DFT results

Crystal	Symmetry	Functional	Result
Y7SiS5	Cmcm	r²SCAN	Y 4d orbital occupancy per atom 2.1; Si 3p orbital occupancy per atom 3.2; Si 3p-band center vs. EF (occupied states) -2.21 eV; S 3p orbital occupancy per atom 4.6; S 3p-band center vs. EF (occupied states) -5.35 eV
Mg2NbNi3Sb3	Cc	r²SCAN	Nb 4d orbital occupancy per atom 4.4; DOS-weighted average of E − E_VBM over occupied Nb 4d states -2.73 eV; Ni 3d orbital occupancy per atom 9.0; DOS-weighted average of E − E_VBM over occupied Ni 3d states -2.36 eV; Sb 5s orbital occupancy per atom 1.6; DOS-weighted average of E − E_VBM over occupied Sb 5s states -10.25 eV
Y2Ca	I4/mmm, no. 139	r²SCAN	Y 4d orbital occupancy per atom 2.1; Y 4d-band center vs. EF (occupied states) -0.80 eV
PtIrGe2	P2_1/m, no. 11	r²SCAN	Ge 4p orbital occupancy per atom 2.7; Ge 4p-band center vs. EF (occupied states) -4.48 eV
Cu2CoLa6	P2_1/c, no. 14	r²SCAN	La 5d orbital occupancy per atom 2.3; La 5d-band center vs. EF (occupied states) -1.36 eV; La 4f orbital occupancy per atom 0.1; La 4f-band center vs. EF (occupied states) -1.28 eV; Co 3d orbital occupancy per atom 7.9; Co 3d-band center vs. EF (occupied states) -1.97 eV
davanite (TiK2Si6O15)	-	r²SCAN	O 2p orbital occupancy per atom 5.2; DOS-weighted average of E − E_VBM over occupied O 2p states -2.89 eV
Ru2CrGa	Fm-3m	r²SCAN	Ga 4p orbital occupancy per atom 2.2; Ga 4p-band center vs. EF (occupied states) -3.52 eV
CdLa2Si2	P4/mbm, no. 127	r²SCAN	La 5d orbital occupancy per atom 2.3; La 5d-band center vs. EF (occupied states) -2.03 eV; La 4f orbital occupancy per atom 0.1; La 4f-band center vs. EF (occupied states) -1.52 eV; Cd 4d orbital occupancy per atom 9.9; Cd 4d-band center vs. EF (occupied states) -8.92 eV
NbCoRuAl	F-43m	r²SCAN	Al 3p orbital occupancy per atom 2.3; Al 3p-band center vs. EF (occupied states) -3.65 eV
LaRh2GeSb	P4/nmm	r²SCAN	Ge 4s orbital occupancy per atom 1.3; Ge 4s-band center vs. EF (occupied states) -8.94 eV; Ge 4p orbital occupancy per atom 2.7; Ge 4p-band center vs. EF (occupied states) -3.14 eV; Sb 5s orbital occupancy per atom 1.5; Sb 5s-band center vs. EF (occupied states) -10.24 eV
Al2Cu2Sc	I4/mmm, no. 139	r²SCAN	Sc 3d orbital occupancy per atom 1.8; Sc 3d-band center vs. EF (occupied states) -1.68 eV; Cu 3d orbital occupancy per atom 9.7; Cu 3d-band center vs. EF (occupied states) -3.65 eV; Al 3p orbital occupancy per atom 2.6; Al 3p-band center vs. EF (occupied states) -3.38 eV
NiSiTe	Pca2_1, no. 29	r²SCAN	Ni 3d orbital occupancy per atom 8.8; Ni 3d-band center vs. EF (occupied states) -2.35 eV; Si 3p orbital occupancy per atom 2.7; Si 3p-band center vs. EF (occupied states) -3.30 eV; Te 5s orbital occupancy per atom 1.8; Te 5s-band center vs. EF (occupied states) -11.66 eV
AuBa6As2N	P2_1/c, no. 14	r2SCAN+rVV10	Ba 5p orbital occupancy per atom 6.0; Ba 5p-band center vs. EF (occupied states) -14.22 eV; Au 5d orbital occupancy per atom 9.8; Au 5d-band center vs. EF (occupied states) -4.87 eV; As 4s orbital occupancy per atom 1.8; As 4s-band center vs. EF (occupied states) -10.00 eV
Ni5Se4O12Br2	P-1, no. 2	r2SCAN+U	Ni 3d orbital occupancy per atom 8.2; DOS-weighted average of E − E_VBM over occupied Ni 3d states -2.77 eV; Se 4p orbital occupancy per atom 2.1; DOS-weighted average of E − E_VBM over occupied Se 4p states -5.06 eV; Br 4p orbital occupancy per atom 5.6; DOS-weighted average of E − E_VBM over occupied Br 4p states -1.11 eV
In6Pt10Pd	C2/m, no. 12	r²SCAN	Pd 4d orbital occupancy per atom 9.4; Pd 4d-band center vs. EF (occupied states) -2.85 eV; Pt 5d orbital occupancy per atom 9.0; Pt 5d-band center vs. EF (occupied states) -3.15 eV; In 5s orbital occupancy per atom 1.1; In 5s-band center vs. EF (occupied states) -6.54 eV
La5Al2Se2	Cmce	r2SCAN+rVV10	La 5d orbital occupancy per atom 2.2; La 5d-band center vs. EF (occupied states) -1.87 eV; La 4f orbital occupancy per atom 0.1; La 4f-band center vs. EF (occupied states) -1.63 eV; Al 3p orbital occupancy per atom 2.2; Al 3p-band center vs. EF (occupied states) -1.31 eV
AgCu4Mg5	P4/mmm, no. 123	r²SCAN	Cu 3d orbital occupancy per atom 9.9; Cu 3d-band center vs. EF (occupied states) -3.17 eV; Ag 4d orbital occupancy per atom 9.9; Ag 4d-band center vs. EF (occupied states) -5.45 eV
ZnAuTi2	Pmmm, no. 47	r²SCAN	Ti 3d orbital occupancy per atom 3.0; Ti 3d-band center vs. EF (occupied states) -1.55 eV; Au 5d orbital occupancy per atom 9.6; Au 5d-band center vs. EF (occupied states) -5.31 eV; Zn 3d orbital occupancy per atom 9.9; Zn 3d-band center vs. EF (occupied states) -7.26 eV
GaPtCe2	Amm2, no. 38	r²SCAN	Ce 5d orbital occupancy per atom 2.2; Ce 5d-band center vs. EF (occupied states) -2.00 eV; Ce 4f orbital occupancy per atom 1.1; Ce 4f-band center vs. EF (occupied states) -0.34 eV; Pt 5d orbital occupancy per atom 8.9; Pt 5d-band center vs. EF (occupied states) -3.46 eV
AgPdV3	I4mm, no. 107	r²SCAN	V 3d orbital occupancy per atom 3.9; V 3d-band center vs. EF (occupied states) -1.86 eV; Pd 4d orbital occupancy per atom 9.3; Pd 4d-band center vs. EF (occupied states) -3.39 eV; Ag 4d orbital occupancy per atom 9.8; Ag 4d-band center vs. EF (occupied states) -5.15 eV
K2MnSb2Se6	C2/m	r2SCAN+rVV10	Sb 5p orbital occupancy per atom 2.4; Se 4p orbital occupancy per atom 4.7; Se 4p-band center vs. EF (occupied states) -2.71 eV
PtBa3Sb2	Pnma, no. 62	r2SCAN+rVV10	Ba 5p orbital occupancy per atom 6.0; DOS-weighted average of E − E_VBM over occupied Ba 5p states -13.82 eV; Pt 5d orbital occupancy per atom 9.4; DOS-weighted average of E − E_VBM over occupied Pt 5d states -2.64 eV; Sb 5s orbital occupancy per atom 1.8; DOS-weighted average of E − E_VBM over occupied Sb 5s states -8.78 eV
GaTlSi3O8	P-1, no. 2	r²SCAN	Ga 4p orbital occupancy per atom 0.8; DOS-weighted average of E − E_VBM over occupied Ga 4p states -3.78 eV; Si 3p orbital occupancy per atom 0.9; DOS-weighted average of E − E_VBM over occupied Si 3p states -4.70 eV; O 2p orbital occupancy per atom 5.1; DOS-weighted average of E − E_VBM over occupied O 2p states -2.79 eV
Sb4Te2S	R-3m, no. 166	r2SCAN+rVV10	Sb 5s orbital occupancy per atom 1.9; Sb 5s-band center vs. EF (occupied states) -9.34 eV; Sb 5p orbital occupancy per atom 2.9; Sb 5p-band center vs. EF (occupied states) -3.87 eV; Te 5s orbital occupancy per atom 1.9; Te 5s-band center vs. EF (occupied states) -11.82 eV
GaZn7Sr2	P-4m2, no. 115	r²SCAN	Zn 3d orbital occupancy per atom 10; Zn 3d-band center vs. EF (occupied states) -7.39 eV; Ga 4s orbital occupancy per atom 1.7; Ga 4s-band center vs. EF (occupied states) -6.16 eV; Ga 4p orbital occupancy per atom 3.4; Ga 4p-band center vs. EF (occupied states) -2.47 eV
V2CrFe	P4/mmm	r²SCAN	V 3d orbital occupancy per atom 3.9; V 3d-band center vs. EF (occupied states) -2.08 eV; Cr 3d orbital occupancy per atom 5.2; Cr 3d-band center vs. EF (occupied states) -1.96 eV; Fe 3d orbital occupancy per atom 6.7; Fe 3d-band center vs. EF (occupied states) -2.86 eV
Sr2CuAu4Al3	P-4m2	r²SCAN	Cu 3d orbital occupancy per atom 9.8; Cu 3d-band center vs. EF (occupied states) -2.44 eV; Au 5d orbital occupancy per atom 9.7; Au 5d-band center vs. EF (occupied states) -5.27 eV; Al 3p orbital occupancy per atom 2.6; Al 3p-band center vs. EF (occupied states) -2.98 eV
CuPrSb2	P4/nmm, no. 129	r²SCAN	Pr 5d orbital occupancy per atom 2.3; Pr 5d-band center vs. EF (occupied states) -2.59 eV; Cu 3d orbital occupancy per atom 9.8; Cu 3d-band center vs. EF (occupied states) -3.11 eV; Sb 5s orbital occupancy per atom 1.6; Sb 5s-band center vs. EF (occupied states) -9.52 eV
AgPdSc2	P4/mmm, no. 123	r²SCAN	Sc 3d orbital occupancy per atom 1.8; Sc 3d-band center vs. EF (occupied states) -2.05 eV; Pd 4d orbital occupancy per atom 9.3; Pd 4d-band center vs. EF (occupied states) -3.71 eV; Ag 4d orbital occupancy per atom 9.7; Ag 4d-band center vs. EF (occupied states) -5.34 eV
FeSrP2O7	P2_1/c, no. 14	r2SCAN+U	Fe 3d orbital occupancy per atom 6.2; DOS-weighted average of E − E_VBM over occupied Fe 3d states -3.24 eV; P 3p orbital occupancy per atom 1.1; DOS-weighted average of E − E_VBM over occupied P 3p states -6.83 eV; O 2p orbital occupancy per atom 5.1; DOS-weighted average of E − E_VBM over occupied O 2p states -4.45 eV
NbTaCe2N6	P2_1/c, no. 14	r²SCAN	Ce 5d orbital occupancy per atom 1.5; DOS-weighted average of E − E_VBM over occupied Ce 5d states -3.19 eV; Ce 4f orbital occupancy per atom 1.0; DOS-weighted average of E − E_VBM over occupied Ce 4f states -1.49 eV; Ta 5d orbital occupancy per atom 2.5; DOS-weighted average of E − E_VBM over occupied Ta 5d states -3.75 eV
Cr2PdNa2O8	P-1, no. 2	r²SCAN	Pd 4d orbital occupancy per atom 8.4; DOS-weighted average of E − E_VBM over occupied Pd 4d states -1.59 eV; Cr 3d orbital occupancy per atom 3.9; DOS-weighted average of E − E_VBM over occupied Cr 3d states -4.49 eV; O 2p orbital occupancy per atom 4.7; DOS-weighted average of E − E_VBM over occupied O 2p states -3.13 eV